Computed values

formula; space group; system; functional; DOS within ~0.4 eV of EF [states/eV per atom]
orthorhombic MoSi4TaV2; No. 25; substitutional Zr impurity at the vanadium site (next to 6 Si, 4 Ta and 2 V), doped with 12.5% zirconium; r²SCAN+D3(BJ)-ATM; 0.556
orthorhombic platinum monosilicide; No. 62; -; DFT-LDA; 0.245